With GGA-PBEsol, we obtain for an ultrathin sheet of WSe2 (uniaxial strain ε_yy = +6%, y in-plane and ⊥ shortest lattice vector) an electron work function of 5.0 eV.
Calculations on Ti2MnSn (Fm-3m) with GGA-PBEsol (remark: doubtful) yield a calculated band gap of 0.0 eV.
With rev-vdW-DF2, we obtain for Se (P3221) (remark: doubtful) a hole eff. mass (directional harmonic avg.) of 0.670 m0. Experiment gives Se (trigonal, P3121) a hole mass of 1.4 m_e (density-of-states).
With HSE06@PBE, we obtain for As2O2Te (R3m) a calculated E_g^dir of 0.871 eV.
With GGA-PBE, we obtain for YNbO4 (P-4m2) (remark: without LO-TO splitting) a highest-frequency Γ mode without LO–TO splitting of 625 cm^-1. Experiment gives YNbO4 (M fergusonite (monoclinic), C2/c) a highest zone-centre phonon of 832 cm⁻¹ (Raman-active modes only, Raman spectroscopy).
Calculations on InAlO3 (R3m) with vdW-DF2 yield an elastic stiffness coefficient c33 of 273.2 GPa, an elastic stiffness coefficient c44 of 94.56 GPa, a ν_H of 0.277, an isotropic aggregate V_P of 7.106 km s⁻¹, a transverse sound velocity v_t of the polycrystalline aggregate of 3.949 km s⁻¹ and a Debye temperature from elastic constants of 573.4 K.
Calculations on GaBP2 (R3m) with PW91 yield a lowest q = 0 optical phonon frequency ν_opt (minus sign if imaginary) of 72.78 cm^-1.
Calculations on TaAl (Cmmm) with GGA-PBE yield an atomic volume of 17 Å³/atom.
With PET-OMat-S (machine-learned potential), we obtain for WZrN2 (Pmma) an isotropic shear modulus μ (Hill approximation) of 157.4 GPa, a VRH-averaged elastic modulus E of 398.6 GPa, a ν_H of 0.266, an isotropic aggregate V_P of 6.647 km s⁻¹, a transverse sound velocity v_t of the polycrystalline aggregate of 3.752 km s⁻¹ and a Debye temperature from elastic constants of 554.5 K.
With PET-MAD-S 1.6 (machine-learned potential), we obtain for GaAlNAs (P3m1) an atomic volume of 16 Å³/atom.
With GGA-PBE, we obtain for SnSi3Ge4 (Amm2) ((001) plane strained biaxially by -3%) a lowest q = 0 optical phonon frequency ν_opt (minus sign if imaginary) of 40.71 cm^-1.
With GGA-PBEsol, we obtain for TaNbN2 (Cm) (+1.2% axial strain in the [001] direction) an atomic volume of 11 Å³/atom.